DFT results

Crystal & Space group & Case & Theory & Remark & CBM depth below vacuum [eV] \\
\hline
Hf2Zr3S7Se3 & - & Sn substituting for Hf (next to 2 S and 4 Se) in a sheet, 1 in 4 & DFT (PBEsol) & doubtful: it relaxed to a cell whose proportions differ from the given one's by over 8% & 5.55 \\
MgCuInTe₃ (010) & Cm & thickness t = 8.9 Å & MS0 & - & 3.63 \\